Q: What does PBEsol on r2SCAN+rVV10 geometries give for an unsupported (001) nanosheet comprising 6 cationic layers of orthorhombic Pca21-ZrO2 (polar axis c, 1×2 cell, with 2 × (OH⁻ added on the positive face and H⁺ added on the negative face), doped with 1 Hf for Zr per 53 Å² cell, dopants in the middle layers) (remark: not checked against measurements)?
A: The solution energy (taking up monoclinic HfO2 and giving off monoclinic ZrO2) is 0.009 eV per Hf.